[HSE06-D3(BJ)//r²SCAN+rVV10] SiOCH model surface of methylated a-SiO2 (2.8 Si-CH3/nm², 1.4 OH/nm²), reaction O-H* + Mo(MeCp)(CO)2(NO) → O-Mo(CO)2(NO)* + MeCpH (Mo(MeCp)(CO)2(NO) = dicarbonyl(methylcyclopentadienyl)(nitrosyl)molybdenum), slab cell with a surface area of 1.45 nm² (remark: not checked against measurements; one patch of a glass that a learned potential made; the slab may have a lower form): ΔE, separated reactants → adsorbed products = -0.05 eV, reaction energy including product desorption, relative to the separated reactants = 1.05 eV, ΔE_rxn (separated reactants → separated products, surface annealed) = 0.84 eV, energy of desorption of the volatile product = 1.10 eV